Calculations on a sheet of WMoS2Te2 with vdW-DF-cx yield an ionization energy of 5.18 eV.